PBEsol + defect scattering theory gives substitutional Te (Te_{Mo}) in Mo [No. 229] a dρ_0/dc (c → 0) of 6.29 μΩ cm per at.%. r2SCAN meta-GGA predicts that a pair made of a F interstitial defect and the Ga vacancy (F_{i}–V_{Ga}) in wurtzite GaN (defect charge -2, Cs point symmetry) has a fluorine–nitrogen bond distance in the defect center of 1.460 angstrom and a total magnetic moment (spin contribution) of 0 μB. r2SCAN+rVV10//rev-vdW-DF2 predicts that CH2CC/NiSi(111) with mixed Ni/Si termination (remark: the same calculation in rev-vdW-DF2 missed its lab check) has a formation energy referenced to gas-phase CH4 and H2 of 3.98 eV. LAK on r2SCAN geometries predicts that an O atom (bonded to 1 In and 3 Zn; 2.90 Å from the defect) at an O vacancy holding one H (charge -1; as H on metal; the missing O was bonded to 1 In and 3 Zn; nearest metals In at 1.4 Å, Zn at 2.2 Å, Zn at 2.4 Å, Zn at 3.0 Å and In at 3.2 Å) in amorphous InGaZnO4 (a-InGaZnO4) (remark: such values missed their lab check; a learned potential made the glass; metals trap two of the electrons, and in HSE06 such forms are almost never as stable as charge +1; includes a lasting rearrangement of the glass) has a ¹⁷O NMR quadrupolar coupling parameter C_Q of 0.91 MHz. ωB97M-V/SMD//B3LYP-D4 predicts that the aqueous oxidation of the Ge-Sn bond of Ge(OH)3-SnH3 (a cluster model of GeSn) by H2O2 (3 further explicit waters, etchant at 1 mol/L, multistep oxidation) (remark: this method missed its lab check; the change with temperature is unreliable; probably too high, as this functional overestimates saddles with a long O-O bond) has an activation free energy at 80 °C (largest rise from the reactants or any earlier minimum) of 140.8 kJ/mol and a log₁₀(k_TST/s⁻¹) per bond (80 °C, [etchant] = 1 M) of -8.0. rev-vdW-DF2 gives AlH/NiAl(110) with mixed Al/Ni termination (remark: this method missed its lab check) a ΔE_f vs. Al(s) and H2(g) of -0.43 eV. r2SCAN meta-GGA gives an O atom (bonded to 2 In and 2 Zn; 2.83 Å from the defect) at an O vacancy holding one H (charge -1; as H on metal; the missing O was bonded to 1 In, 1 Ga and 2 Zn; nearest metals In at 1.9 Å, Ga at 1.9 Å, Zn at 2.4 Å, Zn at 2.4 Å and Zn at 3.4 Å) in a-InGaZnO (In:Ga:Zn = 2:1:3) (remark: such values missed their lab check; a learned potential made the glass; it may ionize in a larger cell; metals trap two of the electrons, and in HSE06 such forms are almost never as stable as charge +1) a ¹⁷O NMR quadrupolar coupling parameter C_Q of 4.61 MHz and a quadrupolar asymmetry of 0.52. ωB97M-V//ωB97X-D3(BJ) predicts that the gas-phase dissociation Ni(MeCp)F⁺ → NiF⁺ + MeCp (remark: not checked against measurements; spin-contaminated) has a dissociation energy at 0 K of 4.40 eV. HSE06-D3(BJ)//r2SCAN+rVV10 predicts that the reaction Hf(Me2amd)* + 3 F* → Hf vacancy + HfF3(Me2amd)(g) (Me2amd = N,N'-dimethylacetamidinate) at a top Hf atom (originally bonded to 5 F and 1 O) on a-HfO2 surface, F surface density 6.7 nm⁻² (A = 1.19 nm² per surface cell) (remark: not checked against measurements; one patch of a glass that a learned potential made; the surface is metastable, as it has a lower form) has an etch product desorption energy of 4.22 eV. harmonic transition-state theory on rev-vdW-DF2 gives the reaction SiHI* → SiH* + I* on Si-terminated ZrSi2(021) (axes c < a < b) (remark: this method missed its lab check on barriers) a log10(k_1/s⁻¹), forward step, T = 200 °C of 11.1, a log10(k_1/s⁻¹), forward step, T = 300 °C of 11.3, a log10(k_1/s⁻¹), forward step, T = 400 °C of 11.5 and a log10 of the backward rate constant in site⁻¹ s⁻¹ at 300 °C and unit coverages of 3.0. RPBE//rev-vdW-DF2 gives SiH3OC(CH3)(CHC(CH3)(O))(ads) on Rh(211) (remark: the same calculation in rev-vdW-DF2 missed its lab check; a lower, chelated state may have been missed) an adsorption energy E_ads (negative = bound) of -0.66 eV and a reaction energy of formation from gaseous CH4, H2O, SiH4 and H2 of 5.54 eV. one-shot HSE06 on r2SCAN+rVV10 orbitals and geometries gives a polar o-phase (Pca21) Hf0.5Zr0.5O2 (010) film with 6 layers of metal ions and vacuum on both sides (polar c axis, alternating Hf/Zr planes, 2 × (O → NH) per 27 Å² surface cell on each side) (remark: not checked against measurements; sensitive to the arrangement of H; the k-mesh can miss a band edge) a bulk-referenced electron affinity (average of the two surfaces) of 1.17 eV. ωB97X-D3(BJ) predicts that gaseous IrBr3⁺ (quartet, cation of: iridium tribromide) (remark: a ground state's spin is unsure) has an ω_harm (mode 1 of 6, numbered by increasing wavenumber) of 50 cm-1, an ω_harm (mode 2 of 6, numbered by increasing wavenumber) of 71 cm-1, an ω_harm (mode 3 of 6, numbered by increasing wavenumber) of 75 cm-1, an ω_harm (mode 4 of 6, numbered by increasing wavenumber) of 287 cm-1, an ω_harm (mode 5 of 6, numbered by increasing wavenumber) of 337 cm-1 and an ω_harm (mode 6 of 6, numbered by increasing wavenumber) of 344 cm-1. r2SCAN meta-GGA predicts that B hopping between interstitial positions in Al [No. 225] (path: the lowest for long-range travel) (remark: the same calculation in PBEsol missed its lab check) has a lowest principal value of the elastic dipole difference, saddle point minus orientation-averaged ground state (positive = expansive) of -3.3 eV, a ΔP_2 (ΔP_1 ≤ ΔP_2 ≤ ΔP_3), principal values of the saddle-point elastic dipole minus the orientation-averaged ground-state dipole, positive = expansive of -0.8 eV and a max. principal value of the migration dipole tensor, transition state minus orientational average of the ground state (> 0 for expansion) of 11.6 eV. DFT (PBEsol) gives polar orthorhombic (Pca21) HfO2 with Ce on 12.5% of the cation sites ((111) film at +2% biaxial strain, one quasi-random Hf28Ce4O64 cell) (remark: not checked against measurements) a lattice parameter a of 5.310 angstrom, a unit-cell edge b of 5.116 angstrom and a lattice parameter c of 5.136 angstrom. one-shot HSE06 on r2SCAN+rVV10 orbitals and geometries predicts that an unsupported (-111) nanosheet comprising 5 cationic layers of m-ZrO2 (P21/c) (with 2 NH in place of 2 O per face in a 44 Å² surface unit cell) (remark: not checked against measurements; sensitive to the arrangement of H; the k-mesh can miss a band edge) has a bulk-referenced electron affinity (average of the two surfaces) of 1.48 eV. RPBE//rev-vdW-DF2 predicts that the fragmentation SiHN(CH3)2(a) → N(CH3)2(a) + SiH(a) on (210)-oriented TiSi with silicon termination (axis convention b < c < a) has an E_TS − E_IS, with the adsorbed reactant as initial state of 0.92 eV. r2SCAN+rVV10 gives tetragonal (P42/nmc) ZrO2 with Ce on 6.25% of the cation sites, with the dopants filling adjacent cation planes in turn, normal to the polar phase's b axis (stress-free, Zr30Ce2O64 cell) (remark: this method missed its lab check) a mean strain-clamped static permittivity, electronic plus ionic of 47.7, a minimum principal static dielectric constant (clamped, constant strain) of 19.5, an intermediate principal static dielectric constant at constant strain of 61.0 and a largest principal low-frequency dielectric constant, clamped (fixed strain) of 62.5. scalar-relativistic CCSD(T) gives an isolated pair of neutral Cl and Rb atoms (lowest electronic state found, relative to the separate atoms) (remark: not checked against measurements) an interaction energy at a separation of 0.9 Å of 193.8 eV, an interaction energy at a separation of 1 Å of 130.6 eV, an interaction energy at a separation of 1.1 Å of 87.33 eV, an interaction energy at a separation of 1.2 Å of 58.67 eV, an interaction energy at a separation of 1.3 Å of 40.45 eV and an interaction energy at a separation of 1.4 Å of 29.01 eV. CCSD(T) with measured sublimation enthalpies and rev-vdW-DF2's formation energy of the solid gives the net deposition reaction NbI5 (g) + 13⁄4 SiH2Cl2 (g) -> NbSi2 (s) + 5⁄4 SiI4 (g) + 13⁄2 HCl (g) a ΔH_rxn(298 K) of 2.18 eV. PBEsol on r2SCAN geometries predicts that Al diffusion via vacancies in TaB2 [No. 191] (replacing tantalum, with a tantalum-site vacancy as its partner) (remark: not checked against measurements) has a binding energy of the solute–vacancy pair (positive values mean binding) of 0.02 eV. BEEF-vdW on rev-vdW-DF2 geometries gives an ordered monolayer of the thiol C11H25NS (R-SH → RS* + ½ H2, R = 11-aminoundecyl) on Cu(111) (clean surface) (surface density 4.55 molecules per nm², 1 in each cell) (remark: not checked against measurements; without the metal adatoms that real thiolates bind) a per-molecule reaction energy ΔE_r (from the uncoated surface and gaseous reactant, ΔE_r < 0 favorable) of -1.48 eV. r2SCAN meta-GGA gives a Si dangling bond (backed by two Si and one Ge, a model of the Pb1 centre) near the interface of SiO2/Si0.75Ge0.25(001) interface with the Si0.75Ge0.25 strained to Si (1.0 Å into the Si0.75Ge0.25 from interface 1, total charge 0, reaction: Si-H + H2O → Si-OH + H2) (remark: one path at one site in one model; not checked against measurements) a reactant-state energy measured from the neutral passivated site and a gas-phase H2O molecule at infinite separation of -0.21 eV and a TS energy vs. isolated neutral passivated site + H2O(g) of 1.86 eV. r2SCAN on HSE06 geometries gives Ti on Si's site in 4H-SiC [P63mc] (4H polytype, charge -1, spin 1/2, on the quasi-cubic site of Si, about C1 symmetry, nucleus: Si with 4 C at 1.84 to 1.90 Å, 3.18 Å from the atom with the most spin, the lower in isotropic coupling's size of 2 such) (remark: not fully relaxed; sensitive to the k-mesh) a net unpaired spin inside the atomic Voronoi polyhedron of 0.013 electrons. r2SCAN+SOC + Boltzmann transport predicts that InCu4Ca [No. 216] (remark: the same calculation in r2SCAN missed its lab check) has an EMFP at 295 K (ρλ product / phonon-limited resistivity) of 8.12 nm and a λ_e (current-weighted, T = 295 K) of 9.25 nm. LAK on r2SCAN geometries predicts that zinc-blende SiC (3C, F-43m) with 3.12% As substitution on the Si sublattice (1.5×10²¹ dopants/cm³) (non-SOC calculation, ordered array of neutral impurities, host at its undoped r2SCAN lattice constants) (remark: not checked against measurements) has a theoretical undoped host band gap of 2.134 eV. RPBE//r2SCAN+rVV10 predicts that the reaction Ga* + N2H4(g) → Ga(N2H4)* at a top Ga atom (originally bonded to 3 F and 2 O) on F-terminated β-Ga2O3(010) (11.6 F/nm²) (A = 1.37 nm² per surface cell) (remark: not checked against measurements; the surface is metastable, as it has a lower form) has a ligand uptake energy (negative = exothermic) of -1.38 eV. optB88-vdW//rev-vdW-DF2 gives IrH(PF3)2(ads) → Ir(PF3)2(ads) + H(ads) on IrAl(110) with mixed Al/Ir termination (remark: this method puts whole depositions too far uphill) a reaction energy at infinite separation of the adsorbed species of -0.35 eV. r2SCAN meta-GGA gives Mg at the symmetric tilt GB in hcp Ru with boundary plane (10-12) and tilt axis [1-210] (substitutional at Ru site, 5.84 solute atoms/nm²) a nearest-neighbor Mg-Ru distance (shortest) of 2.66 angstrom, a smallest distance between two Mg atoms of 2.70 angstrom, a q_Bader(Mg solute) of 1.57 e and an expansion normal to the boundary relative to the clean boundary of 0.22 angstrom. LAK ΔSCF on r2SCAN geometries gives an O atom (of a hydroxyl; neighbours Zn at 2.05 Å (which has 4 O), In at 2.37 Å (5 O), In at 2.41 Å (6 O); H at 0.970 Å; 0.97 Å from the defect) at interstitial H (charge -1; as a hydroxyl; nearest metals Zn at 2.4 Å, Zn at 2.5 Å, In at 2.6 Å, In at 2.6 Å and In at 3.1 Å) in a-InGaZnO (In:Ga:Zn = 5:1:6) (remark: a learned potential made the glass; it may ionize in a larger cell; metals trap two of the electrons, and in HSE06 such forms are almost never as stable as charge +1; includes a lasting rearrangement of the glass; without the cell's charged background, about 0.2 eV higher per unit of positive charge) an O 1s binding energy relative to the average for oxygen in the defect-free film of 1.29 eV. RPBE on r2SCAN geometries gives slip by [010] on (001) in PdSi [Pnma] (between atomic planes 0.88 Å apart, axes b < a < c) (remark: not checked against measurements) an unstable stacking fault energy γ_usf with in-plane relaxation also allowed of 1062 mJ/m². optB88-vdW//rev-vdW-DF2 gives cyclo[CH(O)CHCH2CHCHCH]_ads → cyclo[CH(O)CHCHCHCHCH]_ads + H_ads at the iridium (111) surface (remark: not checked against measurements) a reaction energy at infinite separation of the adsorbed species of -0.23 eV.